First-principles data

Be1 Na2 O4 Si1 (space group I4̄, tetragonal); r²SCAN; ρ 2.91 g/cm³; signed distance to the hull of all other phases (positive above) 10 meV per atom; cohesive energy (E_coh) 5.42 eV per atom
BaSe (barium selenide) (space group Cmcm, orthorhombic), gap: G0W0, wavelength: 589, thickness: 500; r2SCAN+rVV10 with independent particles and G0W0's gap; independent-particle electronic dielectric constant 5.05; vs measured: BaSe (rock-salt, Fm-3m): electronic permittivity = 4.97
Cs2 Se4 Si1 (space group C2/m, monoclinic); HSE; calculated E_g^dir 2.97 eV
Ta₂AlC MAX phase; GGA-PBE; magnetization M 0.00 μ_B/atom
Cl2 I4 Rb2 Te1 (space group I4/mmm, tetragonal); r²SCAN; ΔH_f -1.07 eV per atom
KSi (potassium silicide) (space group P4̄3n, cubic); DD-r2SCANH; calculated band-gap energy 2.34 eV
LiAgF4 (space group C2/m); r²SCAN; signed distance to the hull of all other phases (positive above) 10 meV per atom
Be2 F8 Zr1 (space group I4/m, tetragonal); r2SCAN0; volume 12.9 Å³/atom